Simulation summary

formula	symmetry	functional	calculated excess of the least direct gap over the band gap in TASK [eV]
ordered Sn0.5Si0.5As	P3m1	TASK	0.41
ZnAl4As4S	R3m	TASK	0.31
ScSiSe3	P-31m	TASK	0.00
GaAlSi2As2	P63mc	TASK	0.40
PtGeS	Pca21	TASK	0.57
chalcopyrite CuBS2	-	TASK	0.00
Na3AlF6	R3	TASK	0.02
Ca6As2Se3	C2/m	TASK	0.33
LiNbO2	P63/mmc	TASK	0.00
HgZnS2	I-42d	TASK	0.00
Zr2OS3	P21/m	TASK	0.07
NaCa2Y2AsS4	C2/m	TASK	0.22
ScAlCTe	Pna21	TASK	0.00
chalcopyrite BeSiN2	-	TASK	0.00
Cu2In2TiS4	P42/mcm	TASK	0.24
Cs2Ge2O3	I213	TASK	0.00